First-principles data

Li2CdGeSe4 [#31]; r2SCAN+rVV10; magnetic moment per atom: 0.0 μB/atom
inverse spinel magnesium orthostannate [#74]; DFT-r2SCAN; magnetic moment per atom: 0.0 μB/atom
BaSnF4 [P4/nmm]; r2SCAN+rVV10; magnetic moment per atom: 0.0 μB/atom
Y7Sc24MoO48 [#148]; DFT-r2SCAN (remark: the magnetic order is undecided); magnetic moment per atom: 0.0 μB/atom
Ti6C3N2H [#12]; DFT-r2SCAN; magnetic moment per atom: 0.0 μB/atom
CuHgInTe3 [#122]; r2SCAN+rVV10; magnetic moment per atom: 0.0 μB/atom
KScS2 [#166]; DFT-r2SCAN; magnetic moment per atom: 0.0 μB/atom
Yb(NO3)3 [P21/c]; DFT-r2SCAN (remark: the magnetic order is undecided); magnetic moment per atom: 0.0 μB/atom
Ti2NiB2 [Cmmm]; DFT-r2SCAN (remark: the magnetic order is undecided); magnetic moment per atom: 0.0 μB/atom
Ba3Sc2O7 [I4/mmm]; DFT-r2SCAN (remark: the magnetic order is undecided); magnetic moment per atom: 0.2 μB/atom
Ca2HfO4 [#55]; DFT-HSE06; magnetic moment per atom: 0.0 μB/atom
lithium arsenate (Li3AsO4) [#31]; PBE0; magnetic moment per atom: 0.0 μB/atom
RaSiO3 [P212121]; DFT-r2SCAN; magnetic moment per atom: 0.0 μB/atom
CdGa2SnAs4 [#121]; HSE06+D3; magnetic moment per atom: 0.0 μB/atom
ZrGeTe [P4/nmm]; rev-vdW-DF2; magnetic moment per atom: 0.0 μB/atom
boron thiophosphate (BPS4) [#23]; r2SCAN+rVV10; magnetic moment per atom: 0.0 μB/atom